DFT results

When K₂AgVSe₄ [Fddd] is calculated with HSE06, the theoretical largest spacing between adjacent energy levels near the Fermi level is 1.970 eV and the theoretical highest occupied to lowest unoccupied eigenvalue gap is 1.970 eV.